Calculated properties

C-type Y2O3, Ca replacing Y complexed with Zr replacing Y (Ca_Y–Zr_Y), minimum-energy configuration at every charge state; HSEsol (remark: not checked against measurements); defect relaxation volume in charge state -1 at EF = E_VBM: -2.6 Å3; Ω_rel for q = -1 with EF at the conduction-band minimum: -6.9 Å3
gaseous CoCl2(SMe2), name: dichloro(dimethyl sulfide)cobalt; binary-encounter-Bethe (BEB) theory on G0W0 levels//ωB97X-D3(BJ) (remark: not checked against measurements); total electron impact ionisation cross-section at 70 eV: 19.2 Å²; total electron impact ionisation cross-section at 100 eV: 19.0 Å²; total electron impact ionisation cross-section at 200 eV: 15.5 Å²; total electron impact ionisation cross-section at 500 eV: 9.38 Å²; total electron impact ionisation cross-section at 1000 eV: 5.77 Å²